Computed values

Zr2NiIn8 (space group P4/mmm)
functional: DFT-r2SCAN
density: 8.14 g/cc
cohesion energy: 3.46 eV atom⁻¹
electronic DOS g(EF): 0.41 per eV per atom

ReAgN2 (space group P63/mmc)
functional: DFT-r2SCAN
density: 11.39 g/cc
E_compound − E_competing phases: -11 meV per atom
cohesion energy: 5.00 eV atom⁻¹

elpasolite Rb2KAlF6 (space group Fm-3m)
functional: DFT-PBE
density: 3.39 g/cc
E_compound − E_competing phases: -17 meV per atom
cohesion energy: 4.44 eV atom⁻¹
measured: density 3.554 g/cm³ (elpasolite, single crystal, 293 K, X-ray density, single-crystal X-ray diffraction)

SnFeF7 (space group Cmc21)
functional: DFT-PBE
density: 3.51 g/cc
E_compound − E_competing phases: 32 meV per atom
cohesion energy: 4.05 eV atom⁻¹

NaAg2F6 (space group P1)
functional: DFT-r2SCAN
density: 4.22 g/cc
E_compound − E_competing phases: 78 meV per atom
cohesion energy: 2.97 eV atom⁻¹
electronic DOS g(EF): 0.29 per eV per atom

MoN (molybdenum mononitride) (space group P-6m2)
functional: DFT-r2SCAN
density: 9.11 g/cc
cohesion energy: 5.67 eV atom⁻¹
electronic DOS g(EF): 0.53 per eV per atom
measured: MoN (hexagonal): density 9.18 g/cm³ (theoretical density)

PbCaSr (space group F-43m)
functional: DFT-r2SCAN
density: 4.63 g/cc
E_compound − E_competing phases: 74 meV per atom
cohesion energy: 2.92 eV atom⁻¹

LiMnTiBr6 (space group P-1)
functional: r2SCAN+U+rVV10
density: 4.15 g/cc
E_compound − E_competing phases: -1 meV per atom

hocartite (SnFeAg2S4)
functional: DFT-r2SCAN
density: 4.71 g/cc
E_compound − E_competing phases: 24 meV per atom
cohesion energy: 3.57 eV atom⁻¹
measured: density 4.77 g/cm³ (hocartite, tetragonal)

ZnB2O4 (space group I-42d)
functional: DFT-r2SCAN
density: 3.93 g/cc
E_compound − E_competing phases: 49 meV per atom
cohesion energy: 5.91 eV atom⁻¹
measured: ZnB2O4 (phase not stated): density 4.2 g/cm³ (single crystal)

ErS2 (space group I4/mmm)
functional: DFT-r2SCAN
density: 6.66 g/cc
E_compound − E_competing phases: 134 meV per atom
electronic DOS g(EF): 0.13 per eV per atom

Re2EuB6 (space group Immm)
functional: DFT-PBE
density: 10.59 g/cc
E_compound − E_competing phases: 72 meV per atom
cohesion energy: 6.49 eV atom⁻¹
electronic DOS g(EF): 0.43 per eV per atom

W4Ta5Na4H12 (space group I4/mmm)
functional: DFT-r2SCAN
density: 10.57 g/cc
cohesion energy: 4.31 eV atom⁻¹
electronic DOS g(EF): 0.132 per eV per atom

NiFeW2Si2 (space group Cmcm), NM calculation
functional: DFT-r2SCAN
density: 12.33 g/cc
cohesion energy: 6.06 eV atom⁻¹
electronic DOS g(EF): 0.517 per eV per atom

MgAlO(PO4) (space group P21/c)
functional: DFT-r2SCAN
density: 2.72 g/cc
E_compound − E_competing phases: -1 meV per atom
cohesion energy: 5.81 eV atom⁻¹
measured: MgAlO(PO4) (α, monoclinic): density 2.71 g/cm³ (calculated from X-ray cell)

Cs2LiGdI6 (space group R-3m)
functional: DFT-PBE
density: 4.35 g/cc
E_compound − E_competing phases: 5 meV per atom
cohesion energy: 2.93 eV atom⁻¹